Within r2SCAN+rVV10, I4NbORb (space group C2) is found to have an electron band mass of 1.80 mₑ.

Within r2SCAN+rVV10, the lead tin telluride PbSnTe2 (space group R3m) is found to have an electron band mass of 0.24 mₑ.

AsO3Y (space group R-3) was studied in r2SCAN+rVV10, where its electron band mass equals 1.20 mₑ.

cesium nickel bromide (CsNiBr3) (space group P63/mmc) was studied in r2SCAN+U+rVV10, where its electron band mass equals 7.50 mₑ.

Rb2Cd2BiAs (space group P4mm) was studied in r2SCAN+rVV10, where its electron band mass equals 0.18 mₑ.

the strontium mercury cadmium fluoride SrHg2CdF8 (space group I-4m2) was studied in DFT (r2SCAN), where its electron band mass equals 0.46 mₑ.

Within r2SCAN+rVV10, C6H6N2O (space group P21/c) is found to have an electron band mass of 4.30 mₑ.

Within DFT (r2SCAN), Li4CrSbPo2O12 (space group P1) is found to have an electron band mass of 6.50 mₑ.

Ga2MgS2Se2 (space group R-3m) was studied in r2SCAN+rVV10, where its electron band mass equals 0.18 mₑ.

BaCr2O4 (space group Pmmn) was studied in r2SCAN+U, where its electron band mass equals 0.92 mₑ.

Within DFT (r2SCAN), the strontium palladium hafnium oxide Sr2PdHfO6 (space group Fm-3m) is found to have an electron band mass of 0.47 mₑ.

Within DFT (r2SCAN), Mg5SeS4 (space group I4/mmm) is found to have an electron band mass of 0.36 mₑ.